With HSE06 hybrid DFT, we obtain for Ta7Pt (I4/mmm) (-1.5% uniaxial strain along [100]) (remark: without LO-TO splitting) a highest zone-center phonon frequency of 197 cm-1.
Calculations on Sn$_2$Pb$_2$Se$_2$STe (No. 8) (under biaxial strain of +3% in the (001) plane) with HSE06 hybrid DFT yield a lattice constant a of 14.87 Å, a lattice constant b of 4.453 Å, a lattice constant c of 7.339 Å, a density of 6.690 g/cm³, a shortest distance from Pb to its first shell of neighbours of 2.882 Å and a longest distance from Pb to its first shell of neighbours of 3.376 Å.
Calculations on Al$_2$Sr$_3$As$_4$ (No. 12) with HSE06 hybrid DFT yield a volume of 27.6 Å³/atom.
With BEEF-vdW, we obtain for CuSrO$_2$ (No. 63) a density of states within about 0.4 eV of the Fermi level of 0.633 states/eV per atom, a spin polarisation near the Fermi level of -19.00 % and a largest spin moment on one atom of 0.372 μB.
With PET-OMat-S+D3(BJ) (machine-learned potential), we obtain for AlGaSc$_2$N$_4$ (No. 123) (remark: without LO-TO splitting) a highest zone-center phonon frequency of 736 cm-1.
With DFT-LDA, we obtain for black P (Cmce) a lowest optical phonon at the zone centre (negative if imaginary) of 91.13 cm⁻¹.
With r2SCAN meta-GGA, we obtain for ordered Sn$_{0.75}$Si$_{0.25}$O$_2$ (No. 143) (remark: doubtful) a hole mass (harmonic mean over directions) of 4.504 m_e.
Calculations on GaAg$_3$Ba (No. 107) with optB88-vdW yield a density of states within about 0.2 eV of the Fermi level of 0.489 states/eV per atom.
With DFT-LDA, we obtain for MoWSn$_2$S$_8$ (No. 156) (remark: doubtful: it includes the strain energy of another functional's geometry) a formation energy of -0.53 eV/atom.
Calculations on CrHfSi$_2$C$_4$ (No. 156) (in the unit cell of HfMoSi$_2$C$_4$) with TPSS yield a net magnetic moment of 0.25 μB/atom.
With HSE06 hybrid DFT, we obtain for In2HgTe2 (P21/m) a density of states within about 0.2 eV of the Fermi level of 0.311 states/eV per atom.
Calculations on wolframite-type MoNiO$_4$ with HSE12s (remark: not the ground state) yield a volume of 10.5 Å³/atom.